We ran LDA on ordered W0.5Mo0.5S1.25Te0.75 [#156] (remark: doubtful: the gap is so narrow that the bands may be crossed or inverted) and found that its calculated energy band gap is 0.02 eV.

When K2YAsO4 [#10] is calculated with HSE06, the calculated energy band gap is 2.49 eV.

We ran PBEsol0 on Zr2HfS2Se4 [#156] ((0001) biaxial strain, ε = +1.5%) and found that its calculated energy band gap is 1.82 eV.

We ran PBEsol on Lu6In2O [#225] ((001) biaxial strain, ε = -1%) and found that its calculated energy band gap is 0.00 eV.